First-principles data

monoclinic HfO2(010) between TiN(001) electrodes, Ti atom (bonded to 6 N at 2.07 to 2.17 Å; bonded to the added N; in the electrode's outer plane) at interstitial N (2.1 Å into the monoclinic HfO2(010) from the electrode's outer plane) in a stack / r2SCAN ΔSCF (remark: atoms' shifts narrowly missed their lab check; one small model of the interface; the stack has a lower, rebuilt form; includes a wider rearrangement of the stack; atoms move off their sites) / Ti 2p core-level shift relative to the same atom in the defect-free structure: 0.29 eV